DFT results

Ni2AuBi (Fm-3m), (110) surface, 8.9 Å film / DFT-PBEsol / calculated bandgap: 0.0 eV
trigonal TiV₃Al₂C₂ (P3m1) / PET-OMat-S (machine-learned potential) (remark: without LO-TO splitting) / maximum zone-center phonon frequency (no LO-TO splitting): 688 1/cm
orthorhombic Co₃NiCu(010) surface (Imm2), d_slab = 7.1 Å / DFT-PBE / mean nearest-neighbor separation: 2.419 Å / distance between the top and bottom atomic planes of the slab: 5.435 Å / shortest interatomic distance: 2.364 Å
monoclinic ordered Zr₀.₅Ti₀.₅Ge₀.₅Si₁.₅(100) surface (C2), d_slab = 6.5 Å / DFT (LDA) / N(E) within ~0.2 eV of E_F: 0.577 states/eV per atom